## amorphous-phase InGaZnO4, O atom (neighbours Zn at 1.93 Å (which has 4 O), Zn at 1.97 Å (4 O), Zn at 2.10 Å (4 O), In at 2.10 Å (5 O); 2.32 Å from the defect) at an O vacancy holding one H (charge -1; as H on metal; the missing O was bonded to 1 Ga and 3 Zn; nearest metals Zn at 1.8 Å, Zn at 1.9 Å, Zn at 2.0 Å, Ga at 3.0 Å and In at 3.3 Å)
LAK on r²SCAN geometries results
remark: such values missed their lab check; a learned potential made the glass; it may ionize in a larger cell; metals trap two of the electrons, and in HSE06 such forms are almost never as stable as charge +1; the sign means little, as η is near 1
quadrupole coupling C_Q of ¹⁷O: -2.34 MHz
field-gradient asymmetry η: 0.99